Computed values

compound  system  method  remark  result
(2×2)-O/Ru(0001) (0.25 ML, hcp hollow)  I atom (bonded to Hf, and to Ru of the surface) of intact adsorbed HfI4, coverage 0.99 per nm²  r2SCAN ΔSCF on r2SCAN+rVV10 geometries  its lab check passed, but had no case like this; partly dissociated, with a bond stretched by over 18%; a bond of the surface opens  I 3d5/2 XPS peak position on a Fermi-referenced binding-energy scale calibrated with one measured line 619.49 eV
clean RuAl(110)  I atom (bonded to Si, and to Ru of the surface; one of 2 alike) of intact adsorbed SiH2I2, coverage 1.00 per nm²  RPBE ΔSCF on r2SCAN+rVV10 geometries  its lab check passed, but had no case like this; at best metastable, as a reacted form is lower  I 3d5/2 XPS peak position on a Fermi-referenced binding-energy scale calibrated with one measured line 620.69 eV
hydroxylated α-Al2O3(0001) (15.3 bridging OH/nm²)  I atom (in HfI3; bonded to Hf; accepting 2 H bonds from O; one of 3 alike) of the adsorbed product of the step O-H* + HfI4 → O-HfI3* + HI, coverage 0.73 per nm²  PBEsol ΔSCF on r2SCAN+rVV10 geometries  its lab check passed, but had no case like this; the product may have lower forms  I 3d5/2 BE (vs. E_vac of the adsorbate-free surface, one-point calibration to experiment) 623.33 eV
p(2×1)-O/Mo(110) (0.5 ML, threefold hollow)  I atom (bonded to 3 Mo of the surface; one of 2 alike) of reacted SiH2I2 (split into SiH2 (on O) and 2 × I (on Mo)), coverage 0.89 per nm²  PBEsol ΔSCF on r2SCAN+rVV10 geometries  its lab check passed, but had no case like this; other products may be lower  I 3d5/2 XPS peak position on a Fermi-referenced binding-energy scale calibrated with one measured line 619.68 eV
α-cristobalite SiO2(101) surface with 4.9 single silanol groups per nm²  I atom (bonded to Hf; one of 4 alike) of intact adsorbed HfI4, coverage 0.61 per nm²  PBEsol ΔSCF on r2SCAN+rVV10 geometries  its lab check passed, but had no case like this  I 3d5/2 BE (vs. E_vac of the adsorbate-free surface, one-point calibration to experiment) 625.25 eV
a-HfO2 (6.7 OH/nm²)  I atom (bonded to Hf; accepting an H bond from O; one of 3 alike) of intact adsorbed HfI4, coverage 0.84 per nm²  HSE06 ΔSCF on r2SCAN+rVV10 geometries  its lab check passed, but had no case like this; one small patch, and a learned potential made the glass  I 3d5/2 BE (vs. E_vac of the adsorbate-free surface, one-point calibration to experiment) 623.51 eV
pristine copper (111) substrate  I atom (bonded to 3 Cu of the surface) of reacted HI (split into I (on Cu) and H (on Cu)), coverage 1.14 per nm²  PBEsol ΔSCF on r2SCAN+rVV10 geometries  its lab check passed, but had no case like this; other products may be lower  I 3d5/2 XPS peak position on a Fermi-referenced binding-energy scale calibrated with one measured line 619.45 eV
gaseous tantalum pentaiodide (TaI5)  I atom (bonded to Ta; I-Ta 2.65 Å; one of 3 alike), isolated molecule  PBEsol ΔSCF on r2SCAN+rVV10 geometries  its lab check passed, but lacked some of these elements  I 3d5/2 core-electron binding energy (CEBE) relative to vacuum after calibration to a single measured line 626.17 eV; I 3d5/2 BE shift (reference: I attached to H in HI vapor) -1.39 eV
pristine iridium (111) substrate  I atom (bonded to 3 Ir of the surface; one of 2 alike) of reacted TiI4 (split into I2Ti (on Ir) and 2 × I (on Ir)), coverage 0.98 per nm²  PBEsol ΔSCF on r2SCAN+rVV10 geometries  its lab check passed, but had no case like this; other products may be lower  I 3d5/2 XPS peak position on a Fermi-referenced binding-energy scale calibrated with one measured line 619.83 eV
bare, unpassivated NiSi(010) (space group No. 62, Pnma setting, b shortest)  I atom (bonded to 2 Ni of the surface) of reacted SiH2I2 (split into SiH2 (on Ni and Si), I (on Ni) and I (on Si)), coverage 0.89 per nm²  r2SCAN ΔSCF on r2SCAN+rVV10 geometries  its lab check passed, but had no case like this; the thin slab distorts; the surface is metastable, as it has a lower form; other products may be lower  I 3d5/2 XPS peak position on a Fermi-referenced binding-energy scale calibrated with one measured line 619.25 eV
bare Si(100) slab with p(2×2) dimer buckling  I atom (in H2ISi; bonded to Si, and to Si of the surface) of reacted SiH2I2 (split into H2ISi (on Si) and I (on Si)), coverage 0.85 per nm²  HSE06 ΔSCF on r2SCAN+rVV10 geometries  its lab check passed, but had no case like this; other products may be lower  I 3d5/2 BE (vs. E_vac of the adsorbate-free surface, one-point calibration to experiment) 625.81 eV